First-principles data

c-BN, B(N) center, charge +3, spin 1/2, about C1 symmetry, nucleus: B with 2 N at 1.58 to 1.70 Å and 3 B at 1.67 to 1.87 Å, part of the defect and with the most spin
functional: DD-PBE0 on HSE06 geometries
remark: this charge is never the stable one
a_iso(¹¹B): 28.8 MHz
¹¹B anisotropic hyperfine constant b (A∥ = a + 2b): 33.1 MHz
C_Q(¹¹B): 2.23 MHz
Voronoi spin population of the atom: 0.320 electrons